1. monoclinic Sn₂Si₃Ge₃ in Cm: DFT-LDA (remark: doubtful: the gap is so narrow that the bands may be inverted) conduction-band effective mass 0.27 m_0
2. tetragonal Y₂SbTe in P4/mmm: DFT (PBEsol) (remark: without LO-TO splitting) highest optical phonon frequency at Γ 181 1/cm
3. orthorhombic KRbAg₂O₄ in Amm2, at a pressure of 5 GPa: DFT (PBEsol) (remark: without LO-TO splitting) highest optical phonon frequency at Γ 613 1/cm
4. orthorhombic HfPd₅ in Cmmm: r2SCAN meta-GGA enthalpy of formation -0.65 eV/atom